1. restructured a-Si3N4 with NH2 and NH, recoil ejection of Si(NH2) from the surface, COM kick to Si(NH2) along the outward normal, E_recoil = 15.18 eV, 3 Si-N bonds to slab, group's Si at depth 2.25 Å from topmost atom, A_cell = 1.16 nm², T = 0 K, one run: r2SCAN molecular dynamics (remark: a learned potential made the glass) F_restoring on Si(NH2) at t = 132.42 fs 3.51 eV/Å, F_restoring on Si(NH2) at t = 186.79 fs 0.66 eV/Å